crystal, symmetry, theory, result
Nb2RuPdSn2, I-42d, r2SCAN, cell volume per atom 19.8 Å^3/atom
CrP2O6, C2/c, r²SCAN+U shifted to the HSE06 gap, direct-transition absorption onset at α = 1 × 10⁴ cm⁻¹ 4.89 eV; theoretical absorption edge offset above E_g 0.06 eV; direct-transition absorption onset at α = 10 × 10⁴ cm⁻¹ 6.95 eV; optical absorption coefficient for vertical transitions at a wavelength of 589 nm 0.00 per μm; theoretical maximum power conversion efficiency of a 0.5 μm thick solar cell from direct absorption 0.0 %
Y2CoSi, Amm2, r2SCAN, saturation magnetization 0.12 T; spin polarization at the Fermi level -46 %
SbAs3, Pmm2, r2SCAN, ε_2^inter(0.5 eV) 80; ε_2^inter(0.75 eV) 53; ε_2^inter(1 eV) 41; ε_2^inter(1.25 eV) 36; ε_2^inter(1.5 eV) 33; ε_2^inter(2 eV) 25
K2Ba(SO4)2, R-3m, r²SCAN shifted to the HSE06 gap, direct-transition absorption onset at α = 1 × 10⁴ cm⁻¹ 8.22 eV; theoretical absorption edge offset above E_g 0.42 eV; direct-transition absorption onset at α = 10 × 10⁴ cm⁻¹ 8.78 eV; optical absorption coefficient for vertical transitions at a wavelength of 589 nm 0.00 per μm; theoretical maximum power conversion efficiency of a 0.5 μm thick solar cell from direct absorption 0.0 %
HfRuZn4, F-43m, r2SCAN, shear modulus G 97.4 GPa; Young modulus 243 GPa; Poisson's ratio 0.25; ρ 10.6 g/cm3; bulk modulus under hydrostatic loading 161 GPa; universal anisotropy factor A_U 0.04
Mg2Ir3PdSi4, P-4m2, r2SCAN, "free-carrier plasma frequency 3.94 eV; root mean square (RMS) electron velocity on the Fermi surface 5.15 ×10⁵ m/s; λ × ρ_0 17.5 ×10⁻¹⁶ Ω m²; ħω_p,min 2.91 eV; max. plasma freq. 4.37 eV; ρ × λ (best axis) 14.2 ×10⁻¹⁶ Ω m²"
TiMnGe, P-62m, r2SCAN, mean atoms-in-molecules (AIM) basin volume for Ti 11.2 Å³; mean atoms-in-molecules (AIM) basin volume for Mn 13.7 Å³; mean atoms-in-molecules (AIM) basin volume for Ge 20.8 Å³
TlPbBr2Cl, Cmcm, r²SCAN+rVV10, a-axis electron effective mass 0.25 m₀; conduction-band effective mass along b 0.47 m₀; electron effective mass along c 2.3 m₀
SrAg2Te2, P-3m1, r²SCAN+rVV10, convex hull distance ΔE_hull 21 meV atom⁻¹; cohesive energy per atom 3.50 eV/atom; ρ 6.43 g/cm3; formation energy with SOC -0.836 eV/atom
LaNi3Sn2, P-62m, r2SCAN, number of 5s electrons per tin atom in filled states 1.4; occupied Sn 5s band centre relative to E_F -8.04 eV; number of 5p electrons per tin atom in filled states 3.0; occupied Sn 5p band centre relative to E_F -3.20 eV
Sc2NbPd9, P4/mmm, r2SCAN, mean atoms-in-molecules (AIM) basin volume for Sc 9.9 Å³; mean atoms-in-molecules (AIM) basin volume for Nb 12.7 Å³; mean atoms-in-molecules (AIM) basin volume for Pd 17.1 Å³